Calculated properties

Task: estimate the HSE06 result for In₂GaAlP₃Bi [Cm, #8].
Answer: mean electron mass 0.10 electron masses

Task: estimate the HSE06 result for Ti₄C₂SbP [P6̄m2, #187].
Answer: density of states within about 0.2 eV of the Fermi level 0.403 states/eV per atom

Q: What does PBEsol give for RhAg₄ [I4/m, #87] (uniaxial strain ε = +2.4% along [001])?
A: The calculated band gap is 0.00 eV.

Q: What does PBEsol give for ScAlN₂ [I4₁/amd, #141] (under biaxial strain of -4.5% in the (110) plane) (remark: without LO-TO splitting)?
A: The top optical phonon is 779 cm⁻¹.

Q: What does PBEsol give for Sr₂ScSbO₆ [C2/m, #12]?
A: The mean electron mass is 0.59 electron masses.

Task: estimate the PBEsol result for MgHfZn₂ [Fm3̄m, #225].
Answer: energy of formation -0.14 eV per atom

Task: estimate the PET-OMat-S+D3(BJ) (machine-learned potential) result for MgTiRhAl [F4̄3m, #216].
Answer: volume 14.7 Å³ per atom

Q: What does r²SCAN give for WRuCu2 [Cmcm] (remark: without LO-TO splitting)?
A: The top optical phonon is 244 cm⁻¹.

Q: What does PBEsol give for ZnMoO4 [I41/a]?
A: The lowest optical phonon at the zone centre (negative if imaginary) is -76.10 cm⁻¹.

Task: estimate the PBEsol result for BeZn₄Se₃Te₂ [Imm2, #44] (uniaxial strain ε = -0.5% along [010]).
Answer: energy relative to the unstrained cell 0.148 meV/atom and uniaxial stress, positive in tension -0.407 GPa

Task: estimate the r²SCAN result for VPtGa [F4̄3m, #216] (lattice fixed to that of TaPtGa).
Answer: mean distance to the nearest neighbour 2.607 Å and mean distance from the V site to its 4 nearest neighbours 2.607 Å

Q: What does PBEsol give for ZrGa₂Ge [P4/mmm, #123]?
A: The density is 7.359 g/cm³, the mean distance to the nearest neighbour is 2.850 Å, the lattice constant a is 4.030 Å, the lattice constant c is 4.214 Å and the mean distance from the Ge site to its 12 nearest neighbours is 2.894 Å.

Task: estimate the r2SCANh result for ZnIn₂TiO₆ [R3, #146] (uniaxial strain ε = -1.5% along [0001]).
Answer: calculated band gap 3.78 eV

Q: What does HSE06 give for Ag2CdI4 [I-42m] (+1.2% biaxial strain in the (100) plane)?
A: The calculated band gap is 2.93 eV.

Task: estimate the HSE06 result for Hf₂TiAlC₄ [Pmmm, #47].
Answer: volume 11.4 Å³ per atom

Q: What does WC give for KNaLiVTe₄ [I4̄, #82]?
A: The mean electron mass is 0.56 electron masses.

Task: estimate the PBEsol+DMFT result for γ'-MoC [P63/mmc].
Answer: calculated band gap 0.00 eV
Experimentally, MoC (NaCl type, Fm-3m) has a band gap of 0 eV (a metal, no gap).

Task: estimate the HSE06 result for CaZnHgF6 [Imm2].
Answer: calculated smallest direct gap 4.753 eV

Task: estimate the PBEsol result for SnZrBr₆ [R3̄, #148].
Answer: volume 31.3 Å³ per atom

Task: estimate the PET-OMat-S (machine-learned potential) result for ZrAuInSn [Pmmm, #47].
Answer: volume 21.3 Å³ per atom

Task: estimate the PBEsol result for MgPt₂Co [C2/m, #12].
Answer: volume 14.0 Å³ per atom

Task: estimate the PBEsol result for SrLaAuSTe2 [Cmcm] (+0.8% biaxial strain in the (001) plane).
Answer: energy relative to the unstrained cell 1.056 meV/atom and mean in-plane stress, positive in tension 0.747 GPa

Task: estimate the PBEsol+DMFT result for LaFeSi₃ [Fmm2, #42].
Answer: calculated band gap 0.00 eV

Q: What does r²SCAN give for CsMgAuTe₂ [Cmme, #67] (remark: without LO-TO splitting)?
A: The top optical phonon is 285 cm⁻¹.